DFT results

## rhombohedral Sc$_{4}$IrPd$_{2}$Zn in R$\bar{3}$m, no. 166
r2SCAN results
reflectance (450 nm): 33 %
reflectance (550 nm): 44 %
reflectance (633 nm): 47 %
reflectance (650 nm): 48 %

## Zr2Pd2P3 in C2/m
r2SCAN results
unscreened plasma energy of free electrons: 2.65 eV
least unscreened plasma energy over polarisations: 2.35 eV
lowest plasmon: 19.21 eV
sunlight absorbed by an opaque piece: 47 %
daylight through a 10 nm film: 25 %
width of hyperbolic range: 0.00 eV

## CoGaCrO4 in P4122
HSE06 results
computed least direct gap: 3.96 eV

## GaAl7N8 in Cm
r2SCAN results
r2SCAN gap without the coupling: 4.47 eV

## monoclinic Cu(NH$_{3}$)$_{2}$Br in C2/c, no. 15
r²SCAN+rVV10 shifted to the HSE06 gap results
onset of direct absorption at 1 per μm: 4.46 eV
computed onset above band gap: 0.97 eV
onset of direct absorption at 10 per μm: 4.75 eV
direct absorption at 589 nm: 0.00 per μm
efficiency of an ideal solar cell 0.5 μm thick by direct absorption: 0.1 %

## Ni9Sn2Sb in P4/mmm
r2SCAN results
states at the Fermi level per eV per atom of its element (Ni 3d): 0.34
states at the Fermi level per eV per atom of its element (Sn 5s): 0.003
states at the Fermi level per eV per atom of its element (Sn 5p): 0.15
states at the Fermi level per eV per atom of its element (Sb 5s): 0.006
states at the Fermi level per eV per atom of its element (Sb 5p): 0.27

## trigonal LiHgPaCl$_{6}$ in P$\bar{3}$1c, no. 163
r²SCAN + spin-orbit coupling results
r2SCAN gap with the coupling: 1.01 eV

## Li2PbZrF8 in I-4
r2SCAN results
electron density of states mass: 21 m_e
effective density of conduction states at 300 K: 2.4e+21 per cm³
distance to the next conduction band: 0.51 eV
hole mass: 8.1 m_e
hole density of states mass: 9.7 m_e
effective density of valence states at 300 K: 7.6e+20 per cm³

## tetragonal Sr$_{2}$Sc$_{2}$Sb$_{2}$S in I4/mmm, no. 139
r²SCAN+rVV10 results
energy of formation: -1.4 eV/atom

## CsPuCl6 in C2/m
r²SCAN+rVV10 results
energy above hull: 67 meV/atom
cohesive energy: 3.50 eV/atom
density: 3.66 g/cm³
formation energy with spin-orbit coupling: -1.992 eV/atom

## rhombohedral LiHoSe$_{2}$ in R$\bar{3}$m, no. 166
r2SCAN results
bulk over shear modulus: 1.62
longitudinal sound speed: 3.71 km/s
transverse sound speed: 2.16 km/s
mean sound speed: 2.40 km/s
Debye temperature: 252 K
minimum lattice thermal conductivity: 0.56 W/(m K)

## hexagonal Rh$_{2}$Zn$_{3}$Sn$_{2}$ in P6$_{3}$/mmc, no. 194
r2SCAN results
interband ε2 (3 eV): 11
interband ε2 (5 eV): 8.9

## tetragonal FeAu$_{8}$ in I4/mmm, no. 139
r2SCAN results
log moment slope with log volume: 0.26
hydrostatic bulk modulus: 149 GPa

## Ag3In(AsO4)2 in C2/m
r2SCAN results
elastic constant (C46): 9.8 GPa

## orthorhombic CH$_{3}$CsN$_{2}$O in P2$_{1}$2$_{1}$2$_{1}$, no. 19
r²SCAN+rVV10 results
bulk over shear modulus: 2.79
longitudinal sound speed: 3.34 km/s
transverse sound speed: 1.64 km/s
mean sound speed: 1.85 km/s
Debye temperature: 236 K
minimum lattice thermal conductivity: 0.68 W/(m K)

## orthorhombic Y$_{2}$Ni$_{2}$Al in Immm, no. 71
r2SCAN results
interband ε2 (0.5 eV): 67
interband ε2 (0.75 eV): 44
interband ε2 (1 eV): 37
interband ε2 (1.25 eV): 27
interband ε2 (1.5 eV): 21
interband ε2 (2 eV): 18

## Y2Fe2B2C in C2/m
r2SCAN results
elastic constant (C46): 8.4 GPa

## cubic NbCoRuGa in F$\bar{4}$3m, no. 216
r2SCAN results
mean Bader basin volume (Nb): 12.9 Å³
mean Bader basin volume (Co): 12.6 Å³
mean Bader basin volume (Ru): 17.9 Å³
mean Bader basin volume (Ga): 12.7 Å³

## rhombohedral V$_{3}$Mn$_{2}$Ga$_{2}$ in R$\bar{3}$m, no. 166
r2SCAN results
plasma frequency: 1.69 eV
rms Fermi velocity: 3.02 ×10⁵ m/s
resistivity times mean free path: 57.1 ×10⁻¹⁶ Ω m²
lowest plasma frequency: 1.58 eV
highest plasma frequency: 1.74 eV
resistivity times mean free path along best axis: 54.1 ×10⁻¹⁶ Ω m²

## orthorhombic Nb (columbium) in Fddd, no. 70
r2SCAN results
mean Bader basin volume (Nb): 18.4 Å³

## triclinic MnSeO$_{4}$·5H$_{2}$O in P$\bar{1}$, no. 2
r²SCAN+U+rVV10 shifted to the HSE06 gap results
refractive index at long wavelengths: 1.58
electronic permittivity: 2.48
refractive index at 589 nm: 1.59
birefringence at long wavelengths: 0.017
birefringence at 589 nm: 0.019
Abbe number: 55

## tetragonal KGaH$_{4}$ (potassium tetrahydrogallate) in P4$_{2}$/nmc, no. 137
HSE06 results
computed least direct gap: 5.70 eV
computed band gap with spin-orbit coupling: 5.63 eV

## monoclinic BaAlTaO$_{5}$ in C2/c, no. 15
r2SCAN results
computed least direct gap slope with log volume: -3.47 eV
hydrostatic bulk modulus: 131 GPa

## cubic Y$_{4}$Ir$_{7}$Si$_{6}$ in Im$\bar{3}$m, no. 229
r2SCAN results
mean Bader basin volume (Y): 13.1 Å³
mean Bader basin volume (Ir): 20.8 Å³
mean Bader basin volume (Si): 14.0 Å³